We ran DFT-HSE06 on GdLiFr2Cl6 (Fm-3m) and found that its theoretical band gap is 6.15 eV.
We ran DFT-r2SCAN on AlCs3H6 (Fm-3m) and found that its theoretical band gap is 2.90 eV.
When FeTi2Ge2 (P4/mbm) is calculated with DFT-r2SCAN, the theoretical band gap is 0.00 eV.
We ran DFT-HSE06 on ZnCd2Rb3F9 (P-3m1) and found that its theoretical band gap is 5.51 eV.
When Sn4GaIn4 (P2/m) is calculated with DFT-r2SCAN, the theoretical band gap is 0.00 eV.
When NaSeBr4 (P-1) is calculated with DFT-HSE06, the theoretical band gap is 0.82 eV.
We ran DFT-HSE06 on C7H7NO4S (P2_1/c) and found that its theoretical band gap is 3.87 eV.
When Cu2CoSc3 (Cmmm) is calculated with DFT-r2SCAN, the theoretical band gap is 0.00 eV.